First-principles data

compound, symmetry, case, method, average DOS within approximately ±0.2 eV of the Fermi level [states/eV per atom]
Sr2Au2AsSb, #156, with the lattice vectors of Ca2Au2AsSb, HSE06, 0.019